We ran r²SCAN on Zn at the Σ5 (001) twist grain boundary in fcc Cu (substituting for Cu 1.1 Å from the boundary plane, one solute atom per 0.64 nm²) (remark: this method missed its lab check) and found that its impurity segregation energy with respect to the substitutional position in bulk Cu (negative = attractive) is -0.07 eV.